The recoil ejection of Si from the surface of Si(111), with one H on each top Si atom (kick along the outward normal to the Si atom, which has 4 Si-Si bonds to the surface and lies 2.26 Å below the highest atom, 1.15 nm² cell at 0 K) was studied in DFT-r2SCAN, where its mean length of its Si-Si bonds to the surface (before the kick) equals 2.35 Å.